aqueous Zr-O scission with the HF/H3O⁺ pair as the etchant (Zr(OH)F2-OZr(OH)3 cluster for ZrO2), 3 further explicit waters, etchant at 1 mol/L, its parts already together, a path on which the metal first binds the new group
functional: r2SCAN-D4/SMD//B3LYP-D4
remark: this method missed its lab check; the metal has fewer neighbors than in many solids, so may react far more easily than its film; the metal may hold too few waters; ωB97M-V's barriers on metals are below measured ones; forms with a further bridge, which can be much lower, were left out
Gibbs energy barrier at 25 °C (largest rise from the reactants or any minimum reached first): 52.8 kJ/mol
log10 of the Eyring rate per bond in s⁻¹ (25 °C, 1 mol/L of preassociated etchant): 3.5

SiO2 (amorphous, 4.1 surface OH per nm²), Zn atom (bonded to 3 O of the surface) of the adsorbed product of the step O-H* + O-ZnMe* → (O)2Zn* + CH4 (earlier: ZnMe2 binds at O-H and loses Me as CH4), coverage 0.69 per nm²
functional: PBEsol ΔSCF on r2SCAN+rVV10 geometries
remark: its lab check passed, but had no case like this; one small patch, and a learned potential made the glass; the surface is metastable, as it has a lower form; its calibration, in a metal, may not carry over; the product may have lower forms
core-level Zn 2p3/2 binding energy (from the vacuum level of the adsorbate-free surface, calibrated to one measured line): 1028.77 eV

amorphous In-Ga oxide (In:Ga = 1:5), O atom (bonded to 1 In and 2 Ga; 3.10 Å from the defect) at interstitial H (charge -1; as a hydroxyl; nearest metals Ga at 2.2 Å, Ga at 2.4 Å, In at 2.7 Å, In at 3.0 Å and Ga at 3.2 Å)
functional: r2SCAN
remark: such values missed their lab check; a learned potential made the glass; metals trap two of the electrons, and in HSE06 such forms are almost never as stable as charge +1; includes a lasting rearrangement of the glass
quadrupole coupling C_Q of ¹⁷O: 5.90 MHz
field-gradient asymmetry η: 0.14

vapor-phase oxidative addition (OA) step MoBr4 + CH4 → MoH(CH3)Br4
functional: r2SCAN-D4//ωB97X-D3(BJ)
remark: the same calculation in ωB97M-V missed its lab check on activation energies
activation enthalpy at 298 K (from separated reactants, singlet path): 192.3 kJ/mol

sapphire (aluminium oxide), complex of H at an interstitial site and a C-on-O substitution, net spin 0 μB at charge +3 and 1 μB at charge +2, in a metastable form at charge +2
functional: HSE06 + one-dimensional multiphonon theory
remark: it has rearranged away from the named sites; one charge is never the lowest (negative U); the carrier changes its orbital on the way; one vibration describes it poorly; other routes probably dominate; the repulsion is overstated; such values missed their lab check badly, and real capture can be far faster
direct multiphonon capture cross-section at 300 K (hole capture at charge +2): 6.3e-23 cm²
direct multiphonon capture cross-section at 150 K (hole capture at charge +2): 1.7e-24 cm²
direct multiphonon capture cross-section at 450 K (hole capture at charge +2): 3.2e-22 cm²
direct multiphonon capture coefficient at 300 K (hole capture at charge +2): 5e-16 cm³/s
activation energy of the capture cross-section near 300 K (hole capture at charge +2): 0.11 eV

amorphous In-Zn oxide (In:Zn = 1:2), O atom (bonded to 4 In; 3.30 Å from the defect) at an O vacancy (charge 0; the missing O was bonded to 1 In and 3 Zn; nearest metals Zn at 1.6 Å, In at 1.6 Å, Zn at 2.2 Å, Zn at 2.8 Å and In at 3.3 Å)
functional: r2SCAN
remark: not checked against measurements; a learned potential made the glass; it may ionize in a larger cell; with the core hole its sign may differ
initial-state O 1s binding-energy shift (relative to its element's mean in the defect-free film): -0.11 eV
initial-state O 1s binding-energy shift (relative to the same atom without the defect): -0.32 eV

the gas-phase protolysis Ta(NH2)2Cl3 + NH3 → Ta(NH2)3Cl2 + HCl
functional: PW6B95-D3(BJ)//ωB97X-D3(BJ)
remark: the same calculation in ωB97M-V missed its lab check on transition metals' reaction enthalpies
reaction enthalpy at 298 K: 59.4 kJ/mol

Sb(N(CH3)2)3 + H → Sb(CH3NCH2)(N(CH3)2)2 + H2 (gas-phase abstraction)
functional: transition-state theory with Eckart tunneling on ωB97M-V//ωB97X-D3(BJ)
log10 of the reaction probability per collision (100 °C, high-pressure limit): -3.4
log10 of the reaction probability per collision (200 °C, high-pressure limit): -3.1
log10 of the reaction probability per collision (300 °C, high-pressure limit): -2.9
log10 of the reaction probability per collision (400 °C, high-pressure limit): -2.7

gas-phase reaction Sn(CH3)4 + HCl → Sn(CH3)3Cl + CH4
functional: PBE0-D3(BJ)//ωB97X-D3(BJ)
reaction enthalpy at 298 K: -131.0 kJ/mol

substitutional Bi on the W site in amorphous W39Si23N38, mean over sites
functional: RPBE on r2SCAN geometries
remark: not checked against measurements; a learned potential made the glass; some hops differ from the host atom's; only 2 sites gave a value; sites were chosen for an easy hop of the host's atom
binding energy to a neighbouring W vacancy (positive if they attract): 1.73 eV
activation energy of the vacancy hop relative to W's own (barrier difference less binding): -1.51 eV

a-InGaZnO4 terminated by OH at an areal density of 6.9 nm⁻², band of the Si-O stretch of O bonded to Ga and Si (one mode per cell) at the reacting site after the step O-SiH2(NEt2)* + H2O → O-SiH2(OH)* + HNEt2 (earlier: SiH2(NEt2)2 binds at O-H and loses NEt2 as HNEt2), 1.2 nm² cell
functional: PBEsol
remark: not checked against measurements; one small patch, and a learned potential made the glass; the product may have lower forms; rough, from few k-points
infrared intensity (per cell, summed over both in-plane directions): 410 km/mol

Br-terminated Ge(100)-(2×1) (one Br per dimer atom), etch step (*Ge)2(*GeBr)GeBr + H2O(g) → (*Ge)2(*GeBr)Ge(OH) + HBr(g) (H2O replacing Br), 1.28 nm² cell
functional: HSE06-D3(BJ)//r2SCAN+rVV10
remark: its k-points omit Γ, so the gap may be too wide
theoretical gap of the thin slab with its surface states (before the step): 1.63 eV
highest occupied level of the slab (before the step, relative to vacuum): -6.29 eV
lowest unoccupied level of the slab (before the step, relative to vacuum): -4.66 eV
theoretical gap of the thin slab with its surface states (at the transition state): 1.61 eV
theoretical gap of the thin slab with its surface states (after the step, with any gaseous product gone): 1.65 eV
highest occupied level of the slab (after the step, with any gaseous product gone, relative to vacuum): -6.30 eV

SiHOC(CF3)(CHC(CF3)(O)) adsorbed on the Rh(100) surface
functional: rev-vdW-DF2
remark: some starts fell apart, so it may be short-lived
Si-H bond length within the adsorbate: 1.51 Å
longest C-F bond length within the adsorbate: 1.37 Å

slab of GaN(10-10) with one NH2 adsorbed at each top-layer Ga site and one H at each top-layer N site, etch step *NH + HBr(g) → Br (held as an anion, near the surface but with no covalent bond to it) + *NH-H (HBr splitting its H-Br bond), 0.99 nm² cell
functional: RPBE//r2SCAN+rVV10
remark: not checked against measurements
reaction energy (from the separated reactants to the product): 1.21 eV

beta-gallia, W-on-Ga substitution, charge +1, spin 1, on the Ga site with 6 O at a mean 2.00 Å, about C1 symmetry, nucleus: Ga with 4 O at 1.82 to 1.87 Å, 3.36 Å from the atom with the most spin
functional: HSE06
quadrupole coupling eQVzz/h of ⁶⁹Ga: 19.3 MHz
field-gradient asymmetry η: 0.10
net spin on the atom (in its Voronoi cell): 0.007 electrons
net s spin on the atom (in its PAW sphere): 0.004 electrons
net p spin on the atom (in its PAW sphere): 0.004 electrons
net d spin on the atom (in its PAW sphere): 0.001 electrons

zinc-blende SiGe (F-43m, no. 216), Mn at an interstitial site, an ordered alloy, charge 0, spin 3/2, about C3v symmetry, nucleus: Si with 4 Ge at 2.38 to 2.43 Å and 1 Mn at 2.53 Å, 2.53 Å from the atom with the most spin
functional: DD-PBE0 on HSE06 geometries
remark: the ground state is unsure
net spin on the atom (in its Voronoi cell): 0.032 electrons

orthorhombic titanium disilicide (Fddd, no. 70), vacancy-mediated Cd diffusion, on Si's site, paired with a vacancy of Si, axes a < b < c
functional: r2SCAN
remark: not checked against measurements
solute-vacancy binding energy (positive if they attract): 0.58 eV

hexagonal Ti2AlC (P63/mmc, no. 194), V_Ti–N complex
functional: RPBE on rescaled r2SCAN geometries
remark: not checked against measurements; the lone vacancy reconstructs, with one Al atom moved from its own site to a site of Ti
log10 of the vacancies per host atom needed to trap half of the N (100 °C): -3.8
log10 of the vacancies per host atom needed to trap half of the N (400 °C): -2.6
log10 of the vacancies per host atom needed to trap half of the N (800 °C): -2.1

cubic ScAl (Pm-3m, no. 221), one added atom of scandium, having taken the site of one Al, which it pushed off
functional: PBEsol + defect scattering theory
remark: not checked against measurements; may not be converged with the cell's size; less reliable, as a host atom has left its site; may depend on the cell's size; it's magnetic in only some functionals
residual resistivity in the dilute limit: 47.7 μΩ cm per at.%

bare monoclinic HfO2(001), surface Hf atom (bonded to 5 O, and to Cl of the adsorbate; 0.9 Å below the adsorbate-free surface's top heavy atom) beside intact adsorbed Si2Cl6, coverage 0.95 per nm²
functional: r2SCAN on r2SCAN+rVV10 geometries
remark: the surface is metastable, as it has a lower form; at best metastable, as a reacted form is lower
Bader charge of Hf (ground state): 2.59 e
Bader charge of Hf (with the core hole, counting its charge): 2.71 e

antipolar orthorhombic (Pbca) HfO2 with La on 12.5% of the cation sites and compensating vacancies on 3.12% of the O sites, clamped to the polar phase's (111) plane at 0% biaxial strain, in its own lowest orientation, one quasi-random Hf28La4O62 cell
functional: HSE06 on r2SCAN+rVV10 geometries
remark: not checked against measurements
theoretical band gap (counting any defect levels): 5.48 eV

nickel at the coincidence-lattice interface between the (111) face of Rh and the (001) face of TiN, one solute atom per 1.00 nm², matched at 16:11 surface cells, rotated by 4.3°, TiN strained by 2.4% and -0.8%
functional: PBEsol
remark: not checked against measurements; an idealized interface, with no sites tried inside the TiN
segregation energy from a substitutional site in bulk Rh (negative if bound) (most stable site): -0.19 eV

AlF3, recoiling F atom, α-AlF3 structure, bonded to 2 Al, 176-atom cell at 0 K, kicked about 3° off the line of one of its bonds, away from that neighbour, 29° from pointing at a bonded neighbour, 57° from the c axis, on a line that passes 0.8 Å from the F atom 5.0 Å ahead, one trajectory after a recoil of 39.1 eV
functional: r2SCAN molecular dynamics
kinetic energy of the struck atom (at 30.71 fs): 0.52 eV
kinetic energy of the struck atom (at 46.53 fs): 0.06 eV
kinetic energy of the struck atom (at 67.36 fs): 1.24 eV
kinetic energy of the struck atom (at 102.41 fs): 0.47 eV
kinetic energy of the struck atom (at 153.81 fs): 0.09 eV
kinetic energy of the struck atom (at 227.25 fs): 0.02 eV

AbbA BccB-to-AbbA CaaC sliding transition of a parallel GaSe-type AlSe bilayer, sites lettered from the bottom, anions in capitals
functional: optB86b-vdW
remark: not checked against measurements
lattice constant (fixed at the lone layer's): 3.750 Å
change in the electrostatic potential step (vacuum above minus below): 2.2 mV
switchable 2D polarization (half the magnitude of the change in the vertical dipole per area): 0.010 pC/m
2D elastic constant C11 of one layer: 75.1 N/m
2D elastic constant C12 of one layer: 18.1 N/m

clean AlN(10-10), band of the C-H stretch of CH3 bonded to N (the 5th highest in wavenumber of 6 such; one mode per cell) at the reacting site after the step Hf(NMe2)4 → Hf(NMe2)3* + NMe2*, 0.9 nm² cell
functional: r2SCAN+rVV10
remark: the product may have lower forms
mean length of the stretching bonds: 1.106 Å
Cartesian force constant between the bond's two atoms (along the bond): 26.3 eV/Å²

gallium zinc oxide (amorphous, 2 Ga per 1 Zn), O atom (neighbours Ga at 1.81 Å (which has 4 O), Ga at 1.85 Å (4 O), Ga at 2.17 Å (4 O); 2.59 Å from the defect) at an O vacancy with one H 2.6 Å away (charge -1; as H on metal; the missing O was bonded to 3 Ga; the metals nearest to the vacant site are Ga at 1.4 Å, Ga at 1.6 Å, Ga at 2.2 Å, Ga at 3.4 Å and Zn at 3.4 Å)
functional: r2SCAN
remark: such values missed their lab check; a learned potential made the glass; metals trap two of the electrons
quadrupole coupling C_Q of ¹⁷O: -5.57 MHz
field-gradient asymmetry η: 0.84

Ta(110) with its terrace covered by 3.3 Cl per nm², etch step *TaOCl + *Cl → TaOCl2(g) (the Ta is an adatom, and takes Cl from the terrace), 1.23 nm² cell
functional: RPBE//r2SCAN+rVV10
remark: not checked against measurements; a higher saddle may lie on the way
activation barrier: 1.06 eV
reverse barrier (from the adsorbed products): 0.07 eV

bare MgO(100), band of the symmetric N-C stretch of CH3 bonded to N (one mode per cell) at the reacting site after the step SiMe3(NMe2) → SiMe3* + NMe2*, 1.4 nm² cell
functional: rev-vdW-DF2
remark: the product may have lower forms
mean length of the stretching bonds: 1.441 Å

CH3C(CH)(CH2)NH2(ads) → CH3C(C)(CH2)NH2(ads) + H(ads) on the Pt(111) surface
functional: optB88-vdW//rev-vdW-DF2
remark: not checked against measurements
reaction energy (each species adsorbed separately): 0.15 eV

aqueous cleavage of the Ge-O bond of Ge(GeH3)2(OH)-OGeH3 (a cluster model of germanium's native oxide) by acid hydrolysis with H3O⁺, 3 further explicit waters, etchant at 1 mol/L, associative path
functional: PBE0-D3(BJ)/SMD//B3LYP-D4
remark: this method missed its lab check
Gibbs energy of the reactant complex relative to the separated reactants (25 °C): 10.4 kJ/mol
Gibbs energy of the first transition state relative to the separated reactants (Ge-O forms, 25 °C): 34.0 kJ/mol
Gibbs energy of the intermediate relative to the separated reactants (adduct, 25 °C): 33.6 kJ/mol
Gibbs energy of the second transition state relative to the separated reactants (Ge-O breaks and H transfer, 25 °C): 30.6 kJ/mol
Gibbs energy of the product complex relative to the separated reactants (25 °C): 16.0 kJ/mol

β-Si3N4(0001) with 6.0 × 10¹⁴ Si-H and 6.0 × 10¹⁴ NH cm⁻², etch step (*N)2(*NH)SiH + HF(g) → (*N)2SiHF···*NH2 (HF adding across the Si-N back bond (to *NH)), 1.50 nm² cell
functional: transition-state theory on RPBE//r2SCAN+rVV10
remark: r2SCAN+rVV10 missed its lab check on barriers
log10 of the rate of crossing the barrier in s⁻¹ (from the gas at 1 Torr, per free site, 25 °C): -16.2
log10 of the rate of crossing the barrier in s⁻¹ (from the gas at 1 Torr, per free site, 250 °C): -8.3
log10 of the rate of crossing the barrier in s⁻¹ (from the gas at 1 Torr, per free site, 600 °C): -4.0

AlH2(acac) adsorbed on Al-terminated Ni2Al3(10-11), acac: acetylacetonate
functional: detailed balance with unit sticking on r2SCAN+rVV10//rev-vdW-DF2
remark: the same calculation in rev-vdW-DF2 missed its lab check on binding energies; a bond is so stretched that an adsorbate may be little more than its pieces
log10 of the desorption rate constant in s⁻¹ (200 °C): -14.8
log10 of the desorption rate constant in s⁻¹ (300 °C): -8.7
log10 of the desorption rate constant in s⁻¹ (400 °C): -4.5